Simulation summary

Calculations on Ru₂CaBa₃O₉ in No. 164 with OFR2 yield a near-Fermi-level density of states (DOS, window half-width ≈ 0.4 eV) of 0.617 states/eV per atom.